Crystal, Space group, System, Theory, Remark, Result
B2 CoGa, -, -1.2% uniaxial strain along [110], GGA-PBE, -, calculated energy gap 0.00 eV
Bi1 Lu1 O3, P3m1, -, r2SCAN meta-GGA, -, CBM effective mass 0.41 mₑ
PbSb2O6-type calcium metaantimonate, P-31m, -, GGA-PBEsol, -, one-third of the trace of the high-frequency dielectric tensor 3.700; mean long-wavelength refractive index 1.923; n_e − n_o -0.216
Al4 As3 P1, P-4m2, -, GFN1-xTB (tight binding), -, bulk modulus K 69 GPa
Mg3ZnS4, Pm-3m, -, GGA-PBE, -, mean atomic volume 17.5 Å^3/atom
Pb4C3Ge, P-43m, -, DFT-LDA, -, formation energy from the elements 1.34 eV/atom
Ge2 Pd1 Sr1 Zn1, I-4m2, -, GGA-PBE, -, mean atomic volume 20.4 Å^3/atom
As1 F4 Na1, R-3m, -, r2SCAN meta-GGA, -, crystal density 3.870 g/cm³; average distance from each atom to its closest neighbor 2.149 Å; lattice parameter a 3.830 Å; unit cell dimension c 17.62 Å; mean bond length between the As site and its 8 nearest neighbours 2.196 Å
PdNi6, Immm, -0.8% biaxial strain in the (010) plane, revPBE, -, density of states N(E) averaged over approximately E_F ± 0.2 eV 1.584 states/eV per atom; spin polarisation in the vicinity of the Fermi level -80.55 %; maximum local spin moment 0.691 μ_B
MnO2, Fm-3m, -, r2SCAN meta-GGA, -, net magnetic moment μ 1.00 μB/atom
La1 Rh1 Si3, I4mm, +2.4% shear strain between [100] and [001], GGA-PBE, -, density of states N(E) averaged over approximately E_F ± 0.2 eV 0.353 states/eV per atom
γ-titanium monohydride, P42/mmc, -, GGA-PBE, -, density of states N(E) averaged over approximately E_F ± 0.2 eV 0.586 states/eV per atom; mean magnitude of the group velocity on the Fermi surface 2.447 10⁵ m/s
cubic Laves phase ZrV2, -, -, r2SCAN+SOC, -, formation energy from the elements 0.08 eV/atom
SnSiO4, P63mc, -, MACE-MPA-0 (machine-learned potential), -, lowest optical phonon frequency at Γ (imaginary shown as negative) -133.4 cm-1
BaCa2F6, P-3m1, "+1.6% biaxial strain in the (0001) plane, other dimensions held", GGA-PBEsol, -, calculated smallest valence-to-conduction band gap at the same k-point 6.636 eV
O6 Pb2 Sn1 Ti1, P4/mmm, -, GGA-PBE, without LO-TO splitting, maximum zone-center phonon frequency (no LO-TO splitting) 702 cm-1